potassium rubidium fluoride (KRb3F8) (space group Immm, No. 71) by r2SCAN => mean bond length at the K site for 10-fold coordination 2.806 Å